Simulation summary

| formula | case | functional | remark | result |
|---|---|---|---|---|
| adsorbed ScI3 on Al3Sc(111) (mixed Al/Sc termination, I precoverage 5.2 nm⁻²) | slab area 1.16 × 10⁻¹⁴ cm² per cell | rev-vdW-DF2 | an adsorbed state may be short-lived | net Bader charge on the adsorbate -0.26 e; work function change on adsorption 0.44 eV; highest harmonic wavenumber of the adsorbate 268 cm-1 |
| H2O2 adsorbed on amine-functionalized monoclinic HfO2(001) with bridging NH2 and bridging OH at 3.8 and 3.8 per nm², respectively | associative (non-dissociative) adsorption at 0.95 nm⁻² | r2SCAN+rVV10 | the surface is metastable, as it has a lower form | net Bader charge on the adsorbate -0.05 e; vacuum level shift on adsorption 0.11 eV |
| PtCl2(CO)2 on PtSi(011) (axes b < a < c), Si termination, precovered with 5.7 Cl per nm² | slab area 1.58 × 10⁻¹⁴ cm² per cell | rev-vdW-DF2 | - | net Bader charge on the adsorbate 0.00 e; work function change on adsorption 0.02 eV; highest harmonic wavenumber of the adsorbate 2124 cm-1 |
| Si2H6 on silicon-terminated tetragonal WSi2(112) with a pre-existing CO coverage of 9.6 per nm² | slab area 1.24 × 10⁻¹⁴ cm² per cell | rev-vdW-DF2 | the surface itself rearranges; the layer rearranges into a lower form than its reference; an adsorbed state may be short-lived; the layer has a lower arrangement that the search missed; the search may have missed a lower arrangement of the layer; may include a further rebuilding of the surface; the layer is metastable | net Bader charge on the adsorbate 0.09 e; work function change on adsorption -0.34 eV; highest harmonic wavenumber of the adsorbate 2190 cm-1 |
| SiCl4 adsorbed on Si-terminated tetragonal MoSi2(112) precovered with 3.6 (Cp) per nm² | slab area 1.65 × 10⁻¹⁴ cm² per cell | rev-vdW-DF2 | the search may have missed a lower arrangement of the layer | net Bader charge on the adsorbate -0.01 e; work function change on adsorption 0.00 eV; highest harmonic wavenumber of the adsorbate 591 cm-1 |
| Ru(CO)4 adsorbed on Ru(0001) precovered with 7.9 CO per nm² | 1.02 nm² cell | rev-vdW-DF2 | a ligand is bound by another atom than usual | net Bader charge on the adsorbate -0.45 e; work function change on adsorption 0.10 eV; highest harmonic wavenumber of the adsorbate 2055 cm-1 |
| atomic H adsorbed on Si-terminated Mo3Si(110) precovered with 3.7 N(CH3)2 per nm² | 1.35 nm² cell | rev-vdW-DF2 | the search may have missed a lower arrangement of the layer | net Bader charge on the adsorbate -0.38 e; work function change on adsorption -0.01 eV; highest harmonic wavenumber of the adsorbate 1300 cm-1 |
| O2* on Ir(111) with C5H5 preadsorbed at 1.9 nm⁻² | slab area 1.61 × 10⁻¹⁴ cm² per cell | rev-vdW-DF2 | an adsorbed state may be short-lived; the layer has a lower arrangement that the search missed | net Bader charge on the adsorbate -0.79 e; work function change on adsorption 0.15 eV; highest harmonic wavenumber of the adsorbate 646 cm-1 |
| O3 adsorbate on a fluorinated wz-ZnO(0001) slab with 5.6 bridging F per nm² | associative (non-dissociative) adsorption at 0.92 nm⁻² | r2SCAN+rVV10 | the gap nearly closes, so it's sensitive to the cell and method; the slab has an unscreened polarization field; a bond of the surface opens | net Bader charge on the adsorbate -0.70 e; vacuum level shift on adsorption 0.42 eV; magnitude of the adsorbate's Hirshfeld spin moment 0.86 μB |
| AlH(CH3)2 on the Al-terminated (110) surface of Al3Ta precovered with 8.6 Cl/nm² | slab area 1.4 × 10⁻¹⁴ cm² per cell | rev-vdW-DF2 | the surface itself rearranges; the layer rearranges into a lower form than its reference; the layer has a lower arrangement that the search missed; may include a further rebuilding of the surface | net Bader charge on the adsorbate -0.17 e; work function change on adsorption -0.27 eV; highest harmonic wavenumber of the adsorbate 3061 cm-1 |
| adsorbed AlH(CH3)2 on RhAl(110) (mixed Al/Rh termination, Cl precoverage 5.9 nm⁻²) | slab area 1.01 × 10⁻¹⁴ cm² per cell | rev-vdW-DF2 | a bond is so stretched that an adsorbate may be little more than its pieces; the layer rearranges into a higher form than its reference, and a lower one may exist; it may split as it lands | net Bader charge on the adsorbate 0.85 e; work function change on adsorption -0.29 eV; highest harmonic wavenumber of the adsorbate 3024 cm-1 |
| HNMe2 adsorbed on fluorinated α-Al2O3(0001), with 5.1 terminal F and 5.1 bridging F per nm² | associative (non-dissociative) adsorption at 0.73 nm⁻² | r2SCAN+rVV10 | a bond of the surface opens | net Bader charge on the adsorbate 0.06 e; vacuum level shift on adsorption -1.29 eV |
| Si2Cl6 on the Si-terminated CoSi2(111) surface bearing 1.3 N,N′-diisopropylacetamidinate ligands per nm² | 1.49 nm² cell, iPr-amd: N,N'-diisopropylacetamidinate | rev-vdW-DF2 | - | net Bader charge on the adsorbate -0.02 e; work function change on adsorption 0.16 eV; highest harmonic wavenumber of the adsorbate 592 cm-1 |
| SiH2I2* on Si-terminated C54-TiSi2(111) precovered by Br* at 8.8 nm⁻² | slab area 1.36 × 10⁻¹⁴ cm² per cell | rev-vdW-DF2 | the surface itself rearranges; the layer rearranges into a lower form than its reference; the layer has a lower arrangement that the search missed; the search may have missed a lower arrangement of the layer; may include a further rebuilding of the surface; the layer is metastable | net Bader charge on the adsorbate 0.03 e; work function change on adsorption 0.01 eV; highest harmonic wavenumber of the adsorbate 2199 cm-1 |
| MoCp(CO)2(NO) adsorbed on Mo(321) precovered with 10.8 O per nm² | 1.67 nm² cell | rev-vdW-DF2 | - | net Bader charge on the adsorbate -2.67 e; work function change on adsorption -0.15 eV; highest harmonic wavenumber of the adsorbate 3165 cm-1 |
| Hf(NMe2)4 adsorbed on GaN(10-10), with one NH2 on each top Ga and one H on each top N | associative (non-dissociative) adsorption at 1.01 nm⁻² | r2SCAN+rVV10 | - | net Bader charge on the adsorbate -0.02 e; vacuum level shift on adsorption 0.63 eV |